[rev-vdW-DF2] SiHCl2* → SiHCl* + Cl* on Rh(100) (remark: further bonds break past the saddle): stretched Si-Cl bond length in the TS geometry (bond breaking) = 2.38 Å, abs(ν_imag) at the TS, rigid slab = 65 1/cm, total net Bader charge of the adsorbed species in the TS geometry = 0.14 e, zero-point vibrational energy correction to the forward reaction barrier = -0.01 eV
[rev-vdW-DF2] SiCl2N(CH3)2(ads) → SiClN(CH3)2(ads) + Cl(ads) on NiSi(010) (Ni/Si termination, b < a < c) (remark: the barrier may be too low, as DFT didn't follow the whole path): stretched Si-Cl bond length in the TS geometry (bond breaking) = 2.60 Å, abs(ν_imag) at the TS, rigid slab = 12 1/cm, total net Bader charge of the adsorbed species in the TS geometry = -0.67 e, zero-point vibrational energy correction to the forward reaction barrier = -0.02 eV
[rev-vdW-DF2] Cl transfer to the surface (SiH3Cl* → SiH3* + Cl*) on the Si-terminated NiSi2(111) slab with a preadsorbed Ni layer of 15.6 atoms nm⁻², periodic surface cell of 1.15 square nanometres: stretched Si-Cl bond length in the TS geometry (bond breaking) = 2.84 Å, abs(ν_imag) at the TS, rigid slab = 182 1/cm, total net Bader charge of the adsorbed species in the TS geometry = -0.23 e, zero-point vibrational energy correction to the forward reaction barrier = -0.02 eV